First-principles data

With OFR2, we obtain for AsCo2Fe2P3Pd4 in Fmm2 (remark: doubtful: it includes the strain energy of another functional's geometry) a mixing energy relative to FeCoPd2P2 and FeCoPd2As2 in the P-4m2 structure of 1.509 meV/atom.